## Ir7Mn4Ge6 in Im-3m
DFT-r2SCAN results
formation enthalpy: -0.36 eV/atom

## GaPtRhUGe in P4/nmm
DFT-r2SCAN results
formation enthalpy: -0.81 eV/atom

## Co2MgS4 in R-3m
DFT-r2SCAN results
net magnetic moment μ: 0.00 μ_B/atom

## Ga2MnRbO5 in Ama2
r2SCAN+U results
formation enthalpy: -1.99 eV/atom

## Hf(CN2)2 in I4/mmm
DFT-HSE06 results
atomic volume: 10.9 Å³ per atom

## PaPS in I4/mmm
r2SCAN+rVV10, harmonic results
lowest zone-center optical phonon frequency from r2SCAN (imaginary modes shown as negative): 84 cm-1
highest q = 0 phonon frequency from the analytic part of the r2SCAN dynamical matrix: 377 cm-1
lowest r2SCAN vibrational frequency among modes that double the unit cell (negative for an imaginary mode): -94 cm-1
wavenumber of the largest imaginary mode at the r²SCAN level (written as negative, 0 if absent): -94 cm-1
max. phonon freq. (r2SCAN): 377 cm-1

## RbHSO4·H2O in P1
rev-vdW-DF2 results
crystal density: 2.63 g cm⁻³
decomposition energy (negative if stable): 12 meV/atom

## ScFeF6 in R-3
r2SCAN+U results
formation enthalpy: -3.45 eV/atom